PBEsol predicts that the perovskite phase of NdScO3 (stress-free Pnma structure) (remark: not checked against measurements) has a minimum Γ-point optical phonon wavenumber (20-atom cell, without LO/TO splitting) of 89 cm^-1 and a highest Γ-point optical phonon frequency (20-atom cell, without LO-TO splitting) of 660 cm^-1.
PBEsol gives a perovskite (SrHfO3)_8 cell with 1 O missing and Mg occupying 1 of the Hf positions (minimum-energy configuration among those examined, symmetry P1, at zero applied stress) (remark: not checked against measurements) a minimum Γ-point optical phonon wavenumber (39-atom cell, without LO/TO splitting) of 59 cm^-1 and a highest Γ-point optical phonon frequency (39-atom cell, without LO-TO splitting) of 833 cm^-1.
PBEsol predicts that perovskite SrTiO3:Ba (1 Ba_Sr per 8 f.u.) (stress-free, space group R3) (remark: not checked against measurements; its symmetry isn't settled) has a minimum Γ-point optical phonon wavenumber (40-atom cell, without LO/TO splitting) of 28 cm^-1 and a highest Γ-point optical phonon frequency (40-atom cell, without LO-TO splitting) of 820 cm^-1.
PBEsol predicts that the perovskite phase of SrTiO3 (epitaxial (111) film, +1% in-plane biaxial strain, P1 symmetry) (remark: not checked against measurements) has a minimum Γ-point optical phonon wavenumber (20-atom cell, without LO/TO splitting) of 29 cm^-1 and a highest Γ-point optical phonon frequency (20-atom cell, without LO-TO splitting) of 810 cm^-1.